Simulation summary

C_O near the a-SiO2/a-InGaZnO4 interface, distance from interface 2 into the amorphous InGaZnO4: 2.5 Å by HISS (remark: one site in one model; shallow levels aren't counted; includes a wider rearrangement of the stack; its depth differs with its charge) → q(EF = E_VBM), a-InGaZnO4 6 e, stable charge state at the CBM of amorphous InGaZnO4 -2 e